Formula & Space group & Case & Functional & Result \\
\hline
BaRuIrO$_6$ & P312, No. 149 & for T = 600 K & r2SCAN & median speed of heat-carrying phonons along the lowest-κ direction 1.4 km/s; median lifetime of phonons carrying heat along the worst-conducting direction 5.2 ps \\
Ni$_2$PtS$_6$ & C2/m, No. 12 & for T = 600 K & r2SCAN+rVV10 & median speed of heat-carrying phonons along the lowest-κ direction 1.4 km/s; median lifetime of phonons carrying heat along the worst-conducting direction 43 ps \\
La$_2$Ta$_2$O$_7$F$_2$ & C2/m, No. 12 & for T = 600 K & r2SCAN & median phonon group velocity (heat-carrying modes, κ$_{max}$ direction) 2.5 km/s; median phonon scattering time for heat-carrying modes in the direction of best heat conduction 2.4 ps \\
FeTa2S6 & Cm & at 600 K & r2SCAN+rVV10 & median phonon group velocity (heat-carrying modes, κ$_{max}$ direction) 2.7 km/s; median phonon scattering time for heat-carrying modes in the direction of best heat conduction 20 ps \\
BaVO$_3$Cl & Pnma, No. 62 & for T = 300 K & r2SCAN & median phonon group velocity (heat-carrying modes, κ$_{max}$ direction) 3.4 km/s; median phonon scattering time for heat-carrying modes in the direction of best heat conduction 0.92 ps \\
Ba$_2$Nb$_2$O$_7$ & Cmc2$_1$, No. 36 & for T = 300 K & r2SCAN & median phonon group velocity (heat-carrying modes, κ$_{max}$ direction) 2.3 km/s; median phonon scattering time for heat-carrying modes in the direction of best heat conduction 1.4 ps \\
BaGeTeO$_6$ & P$\bar{6}$c2, No. 188 & for T = 300 K & r2SCAN & median speed of heat-carrying phonons along the lowest-κ direction 2.1 km/s; median lifetime of phonons carrying heat along the worst-conducting direction 22 ps \\
Mg$_2$Ga$_2$S$_5$ & P$\bar{3}$m1, No. 164 & for T = 300 K & r2SCAN+rVV10 & median speed of heat-carrying phonons along the lowest-κ direction 1.6 km/s; median lifetime of phonons carrying heat along the worst-conducting direction 44 ps \\
CuAuSe2S2 & P21/m & at 300 K & r2SCAN & median phonon group velocity (heat-carrying modes, κ$_{max}$ direction) 1.6 km/s; median phonon scattering time for heat-carrying modes in the direction of best heat conduction 35 ps \\
Al$_2$Se$_2$S & Imm2, No. 44 & for T = 600 K & r2SCAN+rVV10 & median phonon group velocity (heat-carrying modes, κ$_{max}$ direction) 2.1 km/s; median phonon scattering time for heat-carrying modes in the direction of best heat conduction 11 ps \\
InSbSe & Cm, No. 8 & for T = 600 K & r2SCAN+rVV10 & median speed of heat-carrying phonons along the lowest-κ direction 0.85 km/s; median lifetime of phonons carrying heat along the worst-conducting direction 20 ps \\
Sr$_3$Al$_2$N$_4$ & Pnna, No. 52 & for T = 300 K & r2SCAN & median speed of heat-carrying phonons along the lowest-κ direction 2.3 km/s; median lifetime of phonons carrying heat along the worst-conducting direction 9.8 ps \\